Calculated properties

Crystal	Space group	System	Functional	Result	measured
Sr2RuRhSi2	P-4m2, tetragonal	Ge_Si defect, 25% Ge	PBEsol	lattice constant a 4.196 Å; lattice constant c 7.648 Å; mean distance from the doped site to its 4 nearest neighbours 2.479 Å; change in volume per atom -0.449 %	-
Ti5In2Bi	I4/mmm	-	r2SCAN	lattice constant a 4.209 Å; lattice constant c 16.94 Å; density 7.500 g/cm³; mean distance to the nearest neighbour 2.965 Å; shortest distance between two atoms 2.961 Å	-
ScMnSi	P4/nmm, tetragonal	-	r2SCAN	lattice constant a 3.786 Å; lattice constant c 6.747 Å; density 4.394 g/cm³; mean distance to the nearest neighbour 2.558 Å; mean distance from Si to its 9 nearest neighbours 2.645 Å	ScMnSi (Fe2P type, P-62m): density = 4.44 g/cm³ (X-ray density, X-ray diffraction)
Zr2TaS6	C2/m, monoclinic	-	r2SCAN+D3(BJ)	lattice constant a 13.29 Å; lattice constant b 3.548 Å; lattice constant c 8.513 Å; density 4.779 g/cm³; mean distance to the nearest neighbour 2.501 Å; β of the conventional cell 105.8 °	-
InGaAl4Sb6	Pm, monoclinic	-	r2SCAN	lattice constant a 7.635 Å; lattice constant b 4.407 Å; lattice constant c 10.79 Å	-
Y3Sc2AlPN5	P1	close pair	r2SCAN	lattice constant a 6.582 Å; lattice constant b 6.724 Å; lattice constant c 7.896 Å; shortest distance between the two P atoms 2.614 Å	-
orthorhombic Cu2GeSe3	Imm2	Br substituting for Se (next to 2 Cu and 2 Ge), 1 in 15	r2SCAN	lattice constant a 4.057 Å; lattice constant b 11.73 Å; lattice constant c 5.534 Å; mean distance from the doped site to its 4 nearest neighbours 2.768 Å; change in volume per atom 1.740 %	-
La2Ni2Sn	P4/mbm, tetragonal	-	r2SCAN	lattice constant a 7.581 Å; lattice constant c 3.907 Å	-